| crystal | symmetry | system | theory | electron band mass [m0] |
|---|---|---|---|---|
| Sr2HfPbO6 | P4/mmm | - | r²SCAN | 0.24 |
| NbVO5 | Cm | +4.5% shear deformation between [010] and [100] | r²SCAN | 1.50 |
| SnWO5 | Pmn2_1 | under biaxial strain of -1% in the (001) plane | GGA-PBE | 0.62 |
| Na3InF6 | Fm-3m | - | SCAN | 0.58 |